First-principles data

Task: estimate the RPA, on RPBE's structures result for intermetallic SrMg2In2 (112) (I4/mmm) (sites: 1).
Answer: adsorption energy of Cl in the RPA -2.54 eV, adsorption energy of OH in the RPA -2.12 eV and adsorption energy of Cl less that of OH in the RPA -0.43 eV

Q: What does the study of adsorption in the RPA (on RPBE's orbitals and r2SCAN's structures) give for intermetallic Y2Ni2Bi (010) (Cmmm) (sites: 1)?
A: The adsorption energy of Cl in the RPA is -1.96 eV, the adsorption energy of OH in the RPA is -1.48 eV and the adsorption energy of Cl less that of OH in the RPA is -0.48 eV.